First-principles data

| Crystal | Case | Method | Remark | Initial-state ΔBE(Zn 1s) vs. the Zn mean in the defect-free film [eV] | Initial-state Zn 1s core-level binding energy shift relative to the same atom in the defect-free structure [eV] |
|---|---|---|---|---|---|
| low-density amorphous structure of InGaZnO₄ at 5.53 grams per cubic centimetre | Zn atom (bonded to 4 O; 3.90 Å from the defect) at an O vacancy holding one H (charge -1; as H on metal; the missing O was bonded to 1 Ga and 2 Zn; nearest metals Zn at 1.8 Å, Zn at 2.5 Å, Ga at 2.7 Å, Zn at 3.4 Å and Ga at 3.8 Å) | r²SCAN | not checked against measurements; a learned potential made the glass; metals trap two of the electrons, and in HSE06 such forms are almost never as stable as charge +1; without the cell's charged background, about 0.2 eV higher per unit of positive charge; with the core hole its sign may differ | 0.16 | 0.30 |